Computed values

BeHgMg2Te4 in P3m1 by HSE06 -> strong optical absorption onset E_onset at 10 μm⁻¹ 3.057 eV, reflectance R at λ = 589 nm 21.84 %, refractive index n (λ = 589 nm) 2.738, 589 nm extinction coefficient 0.201, refractive index n (λ = 193 nm) 2.022, 193 nm extinction coefficient 2.296